Rb2MnP2O7 in Cm, No. 8 | r²SCAN+U | volume: 18.3 Å³/atom
Th6Ni5Bi5Sb3 in P1, No. 1 | r2SCAN | volume: 24.1 Å³/atom
NiMo2O6 in Pbcn | r²SCAN+U | volume: 10.9 Å³/atom
TlEuI3 in Cmcm, No. 63 | PBE | density: 5.56 g/cm³ | energy above competing phases: 11 meV/atom | cohesive energy: 2.82 eV/atom
CaPtBe2 in R-3m, No. 166 | r2SCAN | net magnetic moment: 0.00 μB/atom
K3In7Cl10 in P1 | r²SCAN+rVV10 | formation energy: -1.33 eV/atom
MnFeF6 in C2/c | a study of an altermagnet's splitting in HSE06 (with r²SCAN's k-mesh correction) (remark: from a coarse k-mesh) | mean altermagnetic splitting in HSE06: 0.125 eV
KAl(CO3)2 in R-3m | r²SCAN+rVV10 | shear modulus: 41.3 GPa | Young's modulus: 106 GPa